We ran HSE06 on an N dangling bond (backed by two Si and one Ga) with added F near the interface of Si3N4 on the polar faces of GaN (1.1 Å into the amorphous Si3N4 from interface 1, the Ga face, (0001), of GaN against Si3N4) (remark: one site in one model) and found that its net magnetic moment (spin only) in charge state +1 is 1 μB, its shortest bond length of the F atom, to N, charge state +1 is 1.453 Å, its IAO charge of the F atom, charge state +1 is -0.23 e and its max. Hirshfeld spin per atom (N, q = +1) is 0.62 μB.
We ran rev-vdW-DF2 on an ordered monolayer of the carboxylic acid C9H18O2 (R-COOH → RCOO* + ½ H2, R = octyl) on bare (0001)-oriented titanium surface (molecules packed at 4.49 per nm², 1 to a cell) (remark: not checked against measurements; r2SCAN+rVV10's magnetism here may be an artefact) and found that its substrate work function before coating is 4.58 eV.
We ran r2SCAN + Boltzmann transport with a constant relaxation time on orthorhombic CaCuSn in No. 44 (r2SCAN cell and atomic positions, with b > c > a) (remark: this method missed its lab check on Hall coefficients for a constant mean free path; so anisotropic that a polycrystal's value can lie far from the mean) and found that its ordinary low-field Hall coefficient R_H for B ∥ a at 295 K (negative for electrons) is 5.02 ×10⁻¹⁰ m³/C, its weak-field ordinary Hall coefficient at 295 K with the magnetic field along the b axis is 13.4 ×10⁻¹⁰ m³/C, its R_H (ordinary, B → 0, B ∥ c, T = 295 K, negative if electron-like) is 5.83 ×10⁻¹⁰ m³/C and its ordinary Hall coefficient R_0 in the weak-field limit at 295 K, averaged over directions (negative for electron-like carriers) is 8.07 ×10⁻¹⁰ m³/C.
When substitutional Ir on the Ti site 4.5 Å below the Si-terminated C49-TiSi₂(021) surface (b the longest axis and a the shortest) is calculated with RPBE on rescaled rev-vdW-DF2 geometries (remark: the same calculation in rev-vdW-DF2 missed its lab check on pure metals; the real surface would probably be partly covered by its own adatoms), the substitution energy E_sub (Ir on the Ti site, elemental solid reference states) is 2.03 eV.
We ran detailed balance with unit sticking on r2SCAN+rVV10//rev-vdW-DF2 on Al(C2H5)2Cl adsorbed on Al/Ni-terminated NiAl(110) (remark: the same calculation in rev-vdW-DF2 missed its lab check on binding energies) and found that its log10 of the desorption rate constant in s⁻¹ at 200 °C is 2.3.
When Ge impurity in orthorhombic molybdenum mononitride (MoN) in No. 62 (rich limits from the elemental reference phases or the onset of spontaneous vacancy formation, neglecting secondary compound phases) is calculated with r2SCAN (remark: this method missed its lab check; the perfect host can distort, which makes this less sure; this route is in doubt), the equilibrium E_a for Mo-vacancy-assisted diffusion from the ground-state site, Mo-rich is 2.71 eV and the equilibrium activation energy Q for diffusion via Mo vacancies in the N-rich limit, measured from its lowest-energy site is 1.69 eV.
When a Ga atom (bonded to 4 O; 3.71 Å from the defect) at interstitial H (charge -1; as H on metal; nearest metals In at 1.8 Å, In at 2.0 Å, Ga at 2.7 Å, In at 3.5 Å and In at 3.6 Å) in In-Ga-O in the amorphous phase (In:Ga at. ratio 2:1) is calculated with r2SCAN (remark: such values missed their lab check; a learned potential made the glass; usually not the lowest form at this charge; includes a lasting rearrangement of the glass), the NQCC C_Q for Ga-71 is 16.6 MHz and the electric field gradient asymmetry parameter is 0.62.
We ran HISS on C on O's site in wurtzite ZnO in P63mc (net spin 1 μB at charge +3 and 0 μB at charge +2, in a metastable form at charge +3) (remark: one charge is never the lowest (negative U); such values missed their lab check) and found that its classical (Franck-Condon) emission energy for radiative electron capture at charge +3 is 0.76 eV, its E_abs for electron photoemission to the conduction band from q = +2 (vertical) is 3.06 eV, its photon energy of vertical emission on hole capture at charge +2, if radiative is 0.40 eV and its vertical valence-band-to-defect transition energy, initial charge +3 is 2.70 eV.
We ran r2SCAN molecular dynamics on the recoil ejection of Cl from the surface of rearranged form of bare monoclinic HfO2(001), then modified (added HCl: 0.9 per nm²) (single trajectory, Cl bonded to 2 Hf atoms of the slab and 0.86 Å lower than the highest atom, given 6.909 eV of kinetic energy along the outward normal, 1.06 nm² supercell, T = 0 K) (remark: the fragment may still share charge with the slab where its flight was stopped) and found that its sphere-integrated magnetic moment on the Cl after 77.71 fs is 0.00 μB and its sphere-integrated magnetic moment on the Cl after 94.21 fs is 0.25 μB.
We ran HSE06 on Si on C's site next to interstitial C in C in Fd-3m (in its lowest form at each charge) and found that its relaxation volume ΔV_rel of the 0 charge state is 19.1 Å^3, its lower bound over defect orientations of the formation energy change per unit tensile biaxial strain in the (001) plane, defect charge 0 is -1176 meV/%, its largest (most positive or least negative) strain derivative of the formation energy among defect orientations, (001) biaxial tension, q = 0 is -603 meV/%, its lowest slope of formation energy vs. tensile strain among defect orientations, uniaxial stress along [110], charge 0 is -631 meV/% and its dE_f/dε for uniaxial stress ∥ [110] (ε > 0 in tension, q = 0, max. over orientations) is -276 meV/%.
We ran HISS on the N-Ge pair (Nᵢ–Ge_Ga) in wurtzite gallium nitride (spin-polarized, total moment 1 μB at charge state +1 and 0 μB at charge state 0) and found that its mass-weighted displacement ΔQ between charge states +1 and 0 is 1.83 amu^½ Å and its maximum ionic displacement between the +1 and 0 charge states is 0.18 Å.
When a Ga atom (neighbours O at 1.87, 2.00, 2.05 and 2.06 Å; H at 1.52 Å; nearest metal Ga at 3.03 Å; 1.52 Å from the defect) at an O vacancy with one H 2.5 Å away (charge -1; as H on metal; the missing O was bonded to 3 Ga; the metals nearest to the vacant site are Ga at 1.1 Å, Ga at 1.6 Å, Ga at 2.5 Å, Ga at 3.1 Å and Ga at 3.4 Å) in amorphous Ga₂O₃ is calculated with HSE06 on r2SCAN geometries (remark: such values missed their lab check; a learned potential made the glass; metals trap two of the electrons), the NQCC C_Q for Ga-71 is -40.3 MHz and the electric field gradient asymmetry parameter is 0.30.